HfNbC (hafnium niobium carbide) (R3m), cell parameters taken from TiNbC / HISS+SOC / theoretical electronic band gap 0.0 eV
Na2GeBrCl3 (Amm2) / LDA / enthalpy of formation -1.7 eV per atom
Ba2AlTaO6 (Fm-3m) / optB88-vdW / theoretical electronic band gap 3.7 eV
intermetallic Cr3ReFe2Al2 (Fmmm) / PBEsol / theoretical density 8.921 g/cm³ / average distance from each atom to its closest neighbor 2.443 Å / lattice parameter a 5.755 Å / unit cell dimension b 7.897 Å / c 8.321 Å / mean nearest-neighbour (NN) distance of chromium for a coordination number of 14 2.651 Å
ordered Ca2NCl0.5I0.5 (P-6m2), uniaxially strained by -3% along [11-20], zero transverse strain / GW (G0W0 from r²SCAN) / theoretical smallest valence-to-conduction band gap at the same k-point 3.883 eV
Li2O (lithium oxide) (P42/mnm), +3% (001) biaxial strain / LDA / strain-induced change in total energy 6.853 meV/atom / average in-plane stress (σxx + σyy)/2 (tensile > 0) 3.891 GPa
intermetallic Ir3Ga2Al (P4/mmm), +1.5% biaxial strain in (001), no Poisson relaxation / SevenNet-0 (machine-learned potential) / lowest Γ-point phonon frequency excluding acoustic modes (imaginary reported as negative) 24.67 1/cm
PbAl2ZrO6 (P-3m1) / PBEsol / hole effective mass (harmonic mean over directions) 1.435 m0
CoSb2 (cobalt antimonide) (I4/mcm) / HSE06 / enthalpy of formation 0.4 eV per atom [experiment: CoSb2 (P21/c): formation enthalpy -13 kcal/mol (single crystal, 298 K)]
ZrVC (zirconium vanadium carbide) (P21/m) / r2SCAN / theoretical density 5.970 g/cm³ / average distance from each atom to its closest neighbor 2.106 Å / lattice parameter a 5.150 Å / unit cell dimension b 3.097 Å / c 5.419 Å / angle between the a and c axes of the conventional cell 97.05 °
SnPtTe4 (tin platinum telluride) (P2/m) / PBEsol / Debye temperature from elastic constants 176.9 K
ordered In0.5Ga0.5BAs2 (Amm2) / LDA (remark: without LO-TO splitting) / highest Γ-point phonon frequency 608 1/cm